La5Co2Zn2 intermetallic (Cmce); r2SCAN; reflectance at a wavelength of 450 nm: 57 %; reflectance at a wavelength of 550 nm: 61 %; reflectance at a wavelength of 633 nm: 62 %; reflectance at a wavelength of 650 nm: 62 %
Y2Au3Sn2 intermetallic (R-3m); r2SCAN; reflectance at a wavelength of 450 nm: 56 %; reflectance at a wavelength of 550 nm: 59 %; reflectance at a wavelength of 633 nm: 60 %; reflectance at a wavelength of 650 nm: 59 %
CaMgCuAl intermetallic (C2/m); r2SCAN; reflectance at a wavelength of 450 nm: 69 %; reflectance at a wavelength of 550 nm: 70 %; reflectance at a wavelength of 633 nm: 71 %; reflectance at a wavelength of 650 nm: 71 %
Rh5In3 intermetallic (Cmmm); r2SCAN; reflectance at a wavelength of 450 nm: 54 %; reflectance at a wavelength of 550 nm: 56 %; reflectance at a wavelength of 633 nm: 62 %; reflectance at a wavelength of 650 nm: 62 %
Ti2FePd intermetallic (P4/mmm); r2SCAN; reflectance at a wavelength of 450 nm: 47 %; reflectance at a wavelength of 550 nm: 49 %; reflectance at a wavelength of 633 nm: 52 %; reflectance at a wavelength of 650 nm: 52 %
Mg7Ga2Al2 (P-1); r2SCAN; reflectance at a wavelength of 450 nm: 80 %; reflectance at a wavelength of 550 nm: 78 %; reflectance at a wavelength of 633 nm: 77 %; reflectance at a wavelength of 650 nm: 77 %
Ta2W3 intermetallic (P4/mmm); r2SCAN; reflectance at a wavelength of 450 nm: 50 %; reflectance at a wavelength of 550 nm: 51 %; reflectance at a wavelength of 633 nm: 57 %; reflectance at a wavelength of 650 nm: 58 %
PdAu4Zn intermetallic (C2/m); r2SCAN; reflectance at a wavelength of 450 nm: 50 %; reflectance at a wavelength of 550 nm: 56 %; reflectance at a wavelength of 633 nm: 64 %; reflectance at a wavelength of 650 nm: 66 %